crystal & symmetry & case & method & remark & valence band maximum below the vacuum level [eV] \\
\hline
(010)-oriented AuKSe surface & Cmcm, orthorhombic & 4.1 Å film & r2SCAN & - & 3.99 \\
(100)-oriented GaB$_2$As$_2$Sb surface & Imm2, orthorhombic & 7.1 Å film & r²SCAN+SOC & - & 4.74 \\
SnPbS$_2$ & P2$_1$/c, monoclinic & 2D sheet, 3 layers & HSE06 & - & 4.66 \\
BaGaSbF & P4/nmm & (100) surface, 9.6 Å film & HSE06 & - & 3.59 \\
(100)-oriented ThLa$_2$CaN$_4$ surface & I4/mmm, tetragonal & 7.7 Å film & HSE06 & - & 3.30 \\
(11$\bar{2}$0)-oriented Zn$_2$HgBeS$_4$ surface & R3m, rhombohedral & 7.5 Å film & PBEsol & - & 6.00 \\
BSe & P-3m1 & sheet, 2 layers & HSEsol & doubtful: the cell may not be fully relaxed & 5.79 \\
Mg$_2$SeI$_2$ & R$\bar{3}$m, rhombohedral & 2D sheet, 3 layers & optB88-vdW & - & 6.22 \\